Computed values

c-Si, defect pair of a hydrogen interstitial and a monovacancy, charge +1, C3v symmetry, local vibrational mode: the highest of 2, mainly a stretch of Si-H; r2SCAN; anharmonic fundamental wavenumber (along this mode alone): 2111 cm-1; anharmonic first-overtone wavenumber: 4133 cm-1; anharmonic fundamental wavenumber (with D in place of H): 1535 cm-1; anharmonic H/D wavenumber ratio: 1.376; anharmonic change of the wavenumber (from the harmonic one): -3.9 %